Q: What does r2SCAN give for an O atom (neighbours Ga at 1.82 Å (which has 5 O), In at 2.04 Å (5 O), In at 2.12 Å (6 O); 2.85 Å from the defect) at interstitial H (charge -1; as H on metal; nearest metals In at 2.0 Å, In at 2.0 Å, In at 2.8 Å, In at 2.9 Å and In at 3.0 Å) in amorphous mixed oxide of indium, gallium and zinc in the atomic proportions 3:1:1 (remark: not checked against measurements; a learned potential made the glass; usually not the lowest form at this charge; includes a lasting rearrangement of the glass; without the cell's charged background, about 0.2 eV higher per unit of positive charge; with the core hole its sign may differ)?
A: The initial-state contribution to the O 1s binding energy shift from the average over O atoms in the defect-free film is -0.39 eV and the initial-state O 1s core-level shift (CLS) from the same atom's binding energy in the pristine structure is -0.44 eV.

Task: estimate the rev-vdW-DF2 result for solid Ga(C7H13N2)(Me)2 (C7H13N2 has SMILES CN=C(C)C=C(C)[N-]C) (molecular crystal, space group Pmmn, 2 formula units per primitive cell, hypothetical packing copied from the Al analogue).
Answer: average gallium–nitrogen bond length 1.981 Å, average gallium–carbon bond length 1.987 Å, minimum intermolecular H–H distance 2.21 Å, minimum intermolecular N–H distance 2.81 Å and minimum intermolecular C–H distance 2.97 Å

Q: What does r2SCAN+rVV10 give for HfO2:Pb (3.12 cat%) in the monoclinic P21/c phase with compensating V_O on 1.56% of sites (fully relaxed, single Hf31PbO63 SQS)?
A: The mass density is 10.204 g/cm3 and the effective IR-active phonon frequency is 338 cm⁻¹.

Task: estimate the RPBE-D3(0) on r2SCAN+rVV10 geometries result for one He atom on free-standing pristine monolayer InSe (remark: r2SCAN+rVV10 missed its lab check on the few such cases measured).
Answer: energy of physisorption (negative if energetically favourable) -0.013 eV and energy in the potential well inside the pore with respect to the isolated gas species 0.60 eV

Task: estimate the rev-vdW-DF2 result for MoO2Cl2* + Zn* → MoO2Cl* + ZnCl* on Mo(110) (14.3 Zn/nm² precoverage) (A = 1.12 nm²) (remark: the barrier may be too low, as DFT didn't follow the whole path; DFT didn't follow the whole path).
Answer: dTS(Mo-Cl), breaking bond 2.94 Å, chlorine-zinc distance in the activated complex (bond being formed) 2.44 Å, imaginary frequency of the transition state (magnitude, rigid slab) 51 cm⁻¹, net QTAIM charge on the adsorbate in the transition state -0.90 e and zero-point energy correction to the forward activation energy -0.01 eV

Q: What does one-shot HSE06 on r2SCAN+rVV10 orbitals and geometries give for a free-standing (101) slab of polar orthorhombic (Pca21) HfO2 with 8 cation layers (spontaneous polarization along c, positive termination gains 1 F⁻ and negative termination has 1 O swapped for F, both per 36 Å²) (remark: not checked against measurements; the k-mesh can miss a band edge)?
A: The ionization potential E_vac − E_VBM at the positively polarized surface is 7.65 eV, the IP on the negative side of the polarization is 8.26 eV, the EA of the positively polarized surface is 2.18 eV, the P− surface electron affinity is 2.78 eV and the calculated energy band gap (counting any surface states) is 5.47 eV.

Task: estimate the LC-ωPBE-D3(BJ)/SMD//B3LYP-D4 result for the aqueous cleavage of the Hf-O bond of Hf(OH)3-OZr(OH)3 (a cluster model of doped or mixed HfO2) by HF with H3O⁺ (3 additional explicit water molecules, 1 M preassociated etchant, incoming ligand binds to the metal first) (remark: this method missed its lab check; includes the metal's uptake of water; the metal may hold too few waters; forms with a further bridge, which can be much lower, were left out).
Answer: product-complex free energy at 25 °C, referenced to the free reactants -173.6 kJ/mol

Q: What does r2SCAN-D4/SMD//B3LYP-D4 give for the aqueous oxidation of the Si-Si bond of Si(OH)3-SiH3 (a cluster model of silicon) by peracetic acid with HF (3 further explicit waters, etchant at 1 mol/L, its parts already together, multistep oxidation) (remark: this method missed its lab check)?
A: The Gibbs free energy barrier at 25 °C (largest rise from the reactants or any preceding minimum) is 56.4 kJ/mol and the log10 of the Eyring rate constant per bond (s⁻¹) at 25 °C and 1 M preassociated etchant is 2.9.